Calculated properties

Task: estimate the binary-encounter-Bethe (BEB) theory on Hartree-Fock orbitals with an ωB97M-V threshold result for gaseous CrCpF (name: (cyclopentadienyl)fluorochromium) (remark: not checked against measurements).
Answer: peak total electron-impact ionization cross section 14.3 Å² and electron energy at the peak of the ionization cross section 84 eV

Task: estimate the binary-encounter-Bethe (BEB) theory on G0W0 levels//ωB97X-D3(BJ) result for gaseous Sb(CF3)3 (name: tris(trifluoromethyl)antimony) (remark: this method missed its lab check).
Answer: peak total electron-impact ionization cross section 18.3 Å²

Q: What does binary-encounter-Bethe (BEB) theory on Hartree-Fock orbitals with an ωB97M-V threshold give for gaseous Cu(thd)2 (name: bis(2,2,6,6-tetramethyl-3,5-heptanedionato)copper) (remark: not checked against measurements)?
A: The peak total electron-impact ionization cross section is 59.2 Å² and the electron energy at the peak of the ionization cross section is 82 eV.

Q: What does binary-encounter-Bethe (BEB) theory on G0W0 levels//ωB97X-D3(BJ) give for gaseous ScH(NMe2)2 (name: bis(dimethylamido)hydridoscandium) (remark: not checked against measurements)?
A: The peak total electron-impact ionization cross section is 22.3 Å² and the electron energy at the peak of the ionization cross section is 72 eV.

Q: What does binary-encounter-Bethe (BEB) theory on G0W0 levels//ωB97X-D3(BJ) give for gaseous SnCl(NH2)2 (name: diamidochlorotin) (remark: this method missed its lab check)?
A: The peak total electron-impact ionization cross section is 13.4 Å².

Q: What does binary-encounter-Bethe (BEB) theory on G0W0 levels//ωB97X-D3(BJ) give for gaseous GeMeF3 (name: trifluoro(methyl)germane) (remark: this method missed its lab check)?
A: The peak total electron-impact ionization cross section is 8.78 Å².

Task: estimate the binary-encounter-Bethe (BEB) theory on Hartree-Fock orbitals with an ωB97M-V threshold result for gaseous SrF (name: strontium monofluoride) (remark: this method missed its lab check).
Answer: peak total electron-impact ionization cross section 5.87 Å²

Task: estimate the binary-encounter-Bethe (BEB) theory on G0W0 levels//ωB97X-D3(BJ) result for gaseous Ta(NMe2)2 (name: bis(dimethylamido)tantalum) (remark: not checked against measurements).
Answer: peak total electron-impact ionization cross section 25.1 Å² and electron energy at the peak of the ionization cross section 66 eV

Task: estimate the binary-encounter-Bethe (BEB) theory on G0W0 levels//ωB97X-D3(BJ) result for gaseous HfHCl2 (name: dichlorohydridohafnium) (remark: not checked against measurements).
Answer: peak total electron-impact ionization cross section 12.0 Å² and electron energy at the peak of the ionization cross section 65 eV

Task: estimate the binary-encounter-Bethe (BEB) theory on G0W0 levels//ωB97X-D3(BJ) result for gaseous OsF (name: osmium monofluoride) (remark: not checked against measurements).
Answer: peak total electron-impact ionization cross section 8.11 Å² and electron energy at the peak of the ionization cross section 74 eV

Q: What does binary-encounter-Bethe (BEB) theory on G0W0 levels//ωB97X-D3(BJ) give for gaseous MnOF2 (name: difluorooxomanganese) (remark: not checked against measurements)?
A: The peak total electron-impact ionization cross section is 7.08 Å² and the electron energy at the peak of the ionization cross section is 116 eV.

Task: estimate the binary-encounter-Bethe (BEB) theory on G0W0 levels//ωB97X-D3(BJ) result for gaseous SiCl2(NH2) (name: amidodichlorosilicon) (remark: this method missed its lab check).
Answer: peak total electron-impact ionization cross section 12.7 Å²

Task: estimate the binary-encounter-Bethe (BEB) theory on Hartree-Fock orbitals with an ωB97M-V threshold result for gaseous AsF2Cl (name: chlorodifluoroarsine) (remark: this method missed its lab check).
Answer: peak total electron-impact ionization cross section 7.51 Å²

Q: What does binary-encounter-Bethe (BEB) theory on Hartree-Fock orbitals with an ωB97M-V threshold give for gaseous SeHCl (name: chlorohydridoselenium) (remark: this method missed its lab check)?
A: The peak total electron-impact ionization cross section is 7.69 Å².

Task: estimate the binary-encounter-Bethe (BEB) theory on Hartree-Fock orbitals with an ωB97M-V threshold result for gaseous GaClBr2 (name: dibromochlorogallium) (remark: this method missed its lab check).
Answer: peak total electron-impact ionization cross section 12.9 Å²

Q: What does binary-encounter-Bethe (BEB) theory on G0W0 levels//ωB97X-D3(BJ) give for gaseous AsOI (name: iodooxoarsenic) (remark: this method missed its lab check)?
A: The peak total electron-impact ionization cross section is 10.5 Å².

Task: estimate the binary-encounter-Bethe (BEB) theory on Hartree-Fock orbitals with an ωB97M-V threshold result for gaseous InEtCl2 (name: dichloro(ethyl)indium) (remark: this method missed its lab check).
Answer: peak total electron-impact ionization cross section 15.1 Å²

Task: estimate the binary-encounter-Bethe (BEB) theory on Hartree-Fock orbitals with an ωB97M-V threshold result for gaseous GaH2(NHMe) (name: dihydrido(methylamido)gallium) (remark: this method missed its lab check).
Answer: peak total electron-impact ionization cross section 9.00 Å²

Q: What does binary-encounter-Bethe (BEB) theory on G0W0 levels//ωB97X-D3(BJ) give for gaseous YCl3(PMe3) (name: trichloro(trimethylphosphine)yttrium) (remark: not checked against measurements)?
A: The peak total electron-impact ionization cross section is 28.0 Å² and the electron energy at the peak of the ionization cross section is 68 eV.

Task: estimate the binary-encounter-Bethe (BEB) theory on G0W0 levels//ωB97X-D3(BJ) result for gaseous VCl3(OSiMe3) (name: trichloro(trimethylsiloxo)vanadium) (remark: not checked against measurements).
Answer: peak total electron-impact ionization cross section 27.6 Å² and electron energy at the peak of the ionization cross section 73 eV

Task: estimate the binary-encounter-Bethe (BEB) theory on G0W0 levels//ωB97X-D3(BJ) result for gaseous Ga(OAc) (name: (acetato)gallium) (remark: this method missed its lab check).
Answer: peak total electron-impact ionization cross section 11.2 Å²

Q: What does binary-encounter-Bethe (BEB) theory on G0W0 levels//ωB97X-D3(BJ) give for gaseous MoO2Cl2(NHMe2) (name: dichloro(dimethylamine)dioxomolybdenum) (remark: not checked against measurements)?
A: The peak total electron-impact ionization cross section is 22.6 Å² and the electron energy at the peak of the ionization cross section is 78 eV.

Q: What does binary-encounter-Bethe (BEB) theory on G0W0 levels//ωB97X-D3(BJ) give for gaseous NbCl3 (name: niobium trichloride) (remark: not checked against measurements)?
A: The peak total electron-impact ionization cross section is 15.2 Å² and the electron energy at the peak of the ionization cross section is 68 eV.

Q: What does binary-encounter-Bethe (BEB) theory on G0W0 levels//ωB97X-D3(BJ) give for gaseous CrO2(OH)2 (name: dihydroxodioxochromium) (remark: not checked against measurements)?
A: The peak total electron-impact ionization cross section is 10.3 Å² and the electron energy at the peak of the ionization cross section is 100 eV.

Q: What does binary-encounter-Bethe (BEB) theory on G0W0 levels//ωB97X-D3(BJ) give for gaseous TiF4(CO) (name: carbonyltetrafluorotitanium) (remark: not checked against measurements)?
A: The peak total electron-impact ionization cross section is 10.5 Å² and the electron energy at the peak of the ionization cross section is 114 eV.

Q: What does binary-encounter-Bethe (BEB) theory on Hartree-Fock orbitals with an ωB97M-V threshold give for gaseous SiMe2(iBu) (name: isobutyldimethylsilicon) (remark: this method missed its lab check)?
A: The peak total electron-impact ionization cross section is 20.1 Å².

Task: estimate the binary-encounter-Bethe (BEB) theory on G0W0 levels//ωB97X-D3(BJ) result for gaseous SnMeBr3 (name: tribromo(methyl)tin) (remark: this method missed its lab check).
Answer: peak total electron-impact ionization cross section 19.6 Å²

Q: What does binary-encounter-Bethe (BEB) theory on G0W0 levels//ωB97X-D3(BJ) give for gaseous TaO2F (name: fluorodioxotantalum) (remark: not checked against measurements)?
A: The peak total electron-impact ionization cross section is 8.96 Å² and the electron energy at the peak of the ionization cross section is 94 eV.

Task: estimate the binary-encounter-Bethe (BEB) theory on G0W0 levels//ωB97X-D3(BJ) result for gaseous CH3CF2 (name: 1,1-difluoroethyl radical) (remark: this method missed its lab check).
Answer: peak total electron-impact ionization cross section 6.89 Å²

Task: estimate the binary-encounter-Bethe (BEB) theory on Hartree-Fock orbitals with an ωB97M-V threshold result for gaseous ZnH(iPr) (name: hydrido(isopropyl)zinc) (remark: this method missed its lab check).
Answer: peak total electron-impact ionization cross section 11.5 Å²

Task: estimate the binary-encounter-Bethe (BEB) theory on G0W0 levels//ωB97X-D3(BJ) result for gaseous [InI3]2 (name: indium triiodide dimer) (remark: this method missed its lab check).
Answer: peak total electron-impact ionization cross section 40.0 Å²

Q: What does binary-encounter-Bethe (BEB) theory on G0W0 levels//ωB97X-D3(BJ) give for gaseous SnMe3(Me-amd) (name: (N,N'-dimethylacetamidinato)trimethyltin) (remark: this method missed its lab check)?
A: The peak total electron-impact ionization cross section is 30.5 Å².